DFT results

With ωB97X-D3(BJ), we obtain for the TS of Si(OCH$_3$)$_3$(CH$_2$CH$_2$CH$_3$) + Si(OH)$_2$(OSiH$_3$)$_2$ → Si(OCH$_3$)$_2$(CH$_2$CH$_2$CH$_3$)(OSi(OH)(OSiH$_3$)$_2$) + CH$_3$OH (gas phase) (singlet path; second reactant: a molecular model of a geminal silanol; surface modeled: silica) a d(Si–O) of the breaking bond of 1.82 Å, a Mayer bond order of the scissile silicon–oxygen bond of 0.80, a d(H–O) of the breaking bond of 1.26 Å, a Mayer bond order of the scissile hydrogen–oxygen bond of 0.35, a Si···O separation in the nascent bond of 1.95 Å and a Mayer bond order of the forming Si-O bond of 0.67.

Calculations on the intermediate in the aqueous cleavage of the Si-O bond of Si(OSiH3)2(CH3)-OSiH3 (a cluster model of a low-k organosilicate) by water (helped by H3PO4) (3 further explicit waters, etchant at 1 mol/L, associative path; at this point: adduct) with B3LYP-D4/C-PCM yield a distance between the central Si and the leaving O of 1.983 Å.

With B3LYP-D4/C-PCM, we obtain for the third transition state in the aqueous cleavage of the Si-O bond of Si(OH)2-O in the ring Si(OH)2O(Si(OH)2O)3 (a cluster model of SiO2) by HF with H3O⁺ (3 further explicit waters, etchant at 1 mol/L, its parts already together, associative path; at this point: H transfer) a distance between the central Si and the leaving O of 1.847 Å and an imaginary-mode frequency ν$_i$ (magnitude) of 432 cm^-1.

Calculations on the fourth transition state in the aqueous cleavage of the Si-O bond of Si(OH)3-OSiH3 (a cluster model of SiO2) by H2F3⁻ (3 further explicit waters, etchant at 1 mol/L, associative path; at this point: Si-O breaks) with B3LYP-D4/C-PCM yield a distance between the central Si and the leaving O of 2.208 Å and an imaginary-mode frequency ν$_i$ (magnitude) of 133 cm^-1.

With B3LYP-D4/C-PCM, we obtain for the second intermediate in the aqueous cleavage of the Si-O bond of Si(OH)3-OSiH3 (a cluster model of SiO2) by water (6 further explicit waters, in pure water, associative path; at this point: adduct) a distance between the central Si and the leaving O of 1.995 Å.

Calculations on the first transition state in the aqueous cleavage of the Si-O bond of Si(NH2)3-OSiH3 (a cluster model of silicon oxynitride) by H3PO4 (3 further explicit waters, etchant at 1 mol/L, associative path; at this point: Si-O forms) with B3LYP-D4/C-PCM yield a distance between the central Si and the leaving O of 1.660 Å, an imaginary-mode frequency ν$_i$ (magnitude) of 98 cm^-1, an interatomic distance r(Si-O) for the developing bond of 2.373 Å and an entering group–reaction centre–leaving group angle of 177 °.

Calculations on the first transition state in the aqueous cleavage of the Si-O bond of Si(OH)3-OSiH3 (a cluster model of SiO2) by water (helped by ethylenediamine) (3 further explicit waters, etchant at 1 mol/L, associative path; at this point: Si-O forms and 2 H transfers) with B3LYP-D4/C-PCM yield a distance between the central Si and the leaving O of 1.689 Å, an imaginary-mode frequency ν$_i$ (magnitude) of 619 cm^-1, an interatomic distance r(Si-O) for the developing bond of 2.153 Å and an entering group–reaction centre–leaving group angle of 178 °.

With B3LYP-D4/C-PCM, we obtain for the first transition state in the aqueous cleavage of the Si-O bond of Si(CH3)3-OSiH3 (a cluster model of a low-k organosilicate) by F⁻ (3 further explicit waters, etchant at 1 mol/L, associative path; at this point: Si-F forms) a distance between the central Si and the leaving O of 1.771 Å, an imaginary-mode frequency ν$_i$ (magnitude) of 114 cm^-1, an interatomic distance r(Si-F) for the developing bond of 2.283 Å and an entering group–reaction centre–leaving group angle of 173 °.

Calculations on the third intermediate in the aqueous cleavage of the Si-O bond of SiF3-OB(OH)2 (a cluster model of borosilicate glass) by HF (3 further explicit waters, etchant at 1 mol/L, associative path; at this point: adduct) with B3LYP-D4/C-PCM yield a distance between the central Si and the leaving O of 1.923 Å.

Calculations on the intermediate in the aqueous cleavage of the Si-O bond of Si(OSiH3)2(CH3)-OSiH3 (a cluster model of a low-k organosilicate) by HF2⁻ with NH4⁺ (3 further explicit waters, etchant at 1 mol/L, its parts already together, associative path; at this point: adduct) with B3LYP-D4/C-PCM yield a distance between the central Si and the leaving O of 1.693 Å, a new-bond length d(Si–F) of 1.776 Å and an angle subtended at the central atom by the added group and the leaving group of 88 °.

Calculations on the second transition state in the aqueous cleavage of the Si-O bond of Si(OSiH3)2(NH2)-OSiH3 (a cluster model of silicon oxynitride) by water (3 further explicit waters, in pure water, associative path; at this point: Si-O breaks and H transfer) with B3LYP-D4/C-PCM yield a distance between the central Si and the leaving O of 2.658 Å and an imaginary-mode frequency ν$_i$ (magnitude) of 117 cm^-1.

Calculations on the third transition state in the aqueous cleavage of the Si-O bond of SiF3-OSi(CH3)3 (a cluster model of a silylated oxide or low-k film) by H3PO4 (3 further explicit waters, etchant at 1 mol/L, associative path; at this point: H transfer) with B3LYP-D4/C-PCM yield a distance between the central Si and the leaving O of 1.770 Å and an imaginary-mode frequency ν$_i$ (magnitude) of 530 cm^-1.

With B3LYP-D4/C-PCM, we obtain for the third transition state in the aqueous cleavage of the Si-O bond of SiF3-OSiF3 (a cluster model of SiO2) by acid hydrolysis with H3O⁺ (3 further explicit waters, etchant at 1 mol/L, associative path; at this point: Si-O breaks and H transfer) a distance between the central Si and the leaving O of 2.295 Å and an imaginary-mode frequency ν$_i$ (magnitude) of 436 cm^-1.

Calculations on the second intermediate in the aqueous cleavage of the Si-O bond of SiF2-O in the ring SiF2O(SiH2O)3 (a cluster model of SiO2) by F⁻ (3 further explicit waters, etchant at 1 mol/L, associative path; at this point: adduct) with B3LYP-D4/C-PCM yield a distance between the central Si and the leaving O of 1.747 Å.

Calculations on gaseous Si(O)H2⁺ (doublet, cation of: dihydridooxosilicon) with ωB97X-D3(BJ) (remark: the ion is at best metastable) yield a Si–O interatomic distance of 1.610 Å, a r(Si-H) (center to ligand) of 1.469 Å, a ∠H–Si–H of 130 ° and a bond angle ∠(H–Si–O) of 115 °.

With B3LYP-D4/C-PCM, we obtain for the second transition state in the aqueous cleavage of the Si-O bond of Si(OH)F2-OH by acid hydrolysis with H3O⁺ (3 further explicit waters, etchant at 1 mol/L, associative path; at this point: H transfer) a distance between the central Si and the leaving O of 1.688 Å and an imaginary-mode frequency ν$_i$ (magnitude) of 259 cm^-1.